Crystal	Symmetry	Case	Functional	Remark	Result
gas-phase reaction ZrF2Cl2 → ZrF2Cl + Cl	-	-	a collision-limit estimate on r2SCAN-D4//PBE0-D3(BJ)	not checked against measurements	upper-limit estimate of log10(k_∞ / s⁻¹) at T = 200 °C -37.2; upper-limit estimate of log10(k_∞ / s⁻¹) at T = 300 °C -27.8; upper-limit estimate of log10(k_∞ / s⁻¹) at T = 400 °C -21.2
Hf0.5Zr0.5O2:Mg (Pca2₁, 3.12% cation-site substitution, 1.56% of O sites vacant for charge balance)	-	(001)-oriented film at -3% epitaxial strain, biaxial, one Zr16Hf15MgO63 special quasirandom structure, uniform switching through the Pbcm phase, oxygen ions passing through the cation planes	r2SCAN+rVV10	this method missed its lab check; real films switch at far lower fields	intrinsic coercive field for forward switching, from the steepest slope of the energy path 17.0 MV/cm; intrinsic E_c from the steepest slope of the path (backward) 17.7 MV/cm
Y3AlC3	Pmma	geometry optimized at the r²SCAN level, axis convention b < a < c	DFT-HSE06	without dispersion, so weakly bound layers or chains may lie too far apart	ρλ along the a axis at constant λ 20.3 ×10⁻¹⁶ Ω m²; ρ₀λ product along b (constant mean free path approximation) 20.9 ×10⁻¹⁶ Ω m²; ρλ along the c axis at constant λ 42.5 ×10⁻¹⁶ Ω m²; ρλ (constant λ, from direction-averaged σ) 24.9 ×10⁻¹⁶ Ω m²
amorphous InGaZnO4 quenched at 270 K/ps	-	O atom (neighbours Ga at 1.84 Å (which has 4 O), Ga at 1.90 Å (5 O), In at 2.13 Å (4 O); 3.03 Å from the defect) at interstitial H (charge -1; as H on metal; nearest metals In at 1.7 Å, Zn at 3.0 Å, Ga at 3.2 Å, Zn at 3.4 Å and Zn at 3.5 Å)	DFT-r2SCAN	not checked against measurements; a learned potential made the glass; usually not the lowest form at this charge; without the cell's charged background, about 0.2 eV higher per unit of positive charge; with the core hole its sign may differ	O 1s XPS binding energy shift (initial-state approximation) referenced to the mean of all O sites in the defect-free film -0.58 eV; initial-state ΔBE(O 1s) vs. the same atom without the defect -0.54 eV
H-terminated Si(100)-(2×1) (one H per dimer atom)	-	reacted HCOOH (turned into CH3O2 (with H from the slab, on Si)), surface coverage 0.85 nm⁻²	r2SCAN on r2SCAN+rVV10 geometries	other products may be lower	adsorbate-induced vacuum level shift relative to the adsorbate-free surface -0.21 eV
gas-phase dissociation GaMe(OAc) → Ga(OAc) + CH3	-	-	CCSD(T)//ωB97X-D3(BJ)	not checked against measurements	bond dissociation energy at 0 K 1.05 eV
4-layer stack of WSi2N4 in AbBcBbA BcCaCcB AbBcBbA BcCaCcB stacking	-	stacking notation starts at the bottom, capitals mark anions	HSE06-D3(BJ) on r2SCAN+rVV10 geometries	not checked against measurements	change in electrostatic potential from the bottom vacuum to the top vacuum 127.6 mV; 2D electric polarization along the upward surface normal 1.130 pC/m
(110) NiAl with 4.3 F nm⁻² on its terrace	-	etch step *AlF2 + *F → AlF3(g) (the Al is an adatom, and takes F from the terrace), in-plane supercell area: 0.92 nm2	RPBE//r2SCAN+rVV10	not checked against measurements	ΔE_r for forming the separated products 0.12 eV; ΔE_rxn (to adsorbed products) -0.77 eV; desorption energy (E_des) of the gas-phase product 0.89 eV; reaction energy, final state the adsorbed product in its most stable form found -1.10 eV; desorption energy of the gaseous product relative to its most stable adsorbed state found 1.22 eV
NO/C54-TiSi2(131) adlayer (Si/Ti-terminated substrate, axes a < b < c)	-	periodic surface cell of 1.11 square nanometres	RPBE//rev-vdW-DF2	not checked against measurements; the surface itself rearranges; at best metastable in rev-vdW-DF2	average adsorption energy per adsorbate at a coverage of 7.2 nm⁻² (negative if bound) -1.90 eV; average adsorption energy per adsorbate at a coverage of 8.1 nm⁻² (negative if bound) -1.78 eV
SiH3F adsorbed on Ti5Si3(0001) exposing both Si and Ti atoms	-	-	rev-vdW-DF2	the program warned about an electronic state	ΔE_ZPE,ads 0.01 eV; adsorption-induced work function change at a coverage of one adsorbate per 1.44 nm² 0.47 eV; highest harmonic vibrational frequency of the adsorbate 1459 1/cm
Ge–O bond cleavage in Ge(OH)2F-OSiH3 (a cluster model of SiGe oxide) by aqueous HF2⁻	-	explicit solvation by 3 further H2O, 1 mol dm⁻³ etchant, by an associative mechanism	r2SCAN-D4/SMD//B3LYP-D4	this method missed its lab check	TS4 Gibbs energy ΔG referenced to the separate reactants at 25 °C (Ge–O bond rupture) -7.4 kJ/mol; G(product complex) − G(separated reactants) at 25 °C -26.8 kJ/mol
fluorinated α-Al2O3(0001), with 15.3 F per nm²	-	ligand transfer F* + SiHCl(CH3)2 → Cl* + SiHF(CH3)2, which hands Cl to a top Al atom (originally bonded to 3 O and 3 F), 1.37 nm² cell	r2SCAN+rVV10	not checked against measurements	ΔE_ads before reaction (negative if bound) -0.28 eV; ΔE (separated reactants → separated products, most stable surface structure found) 0.76 eV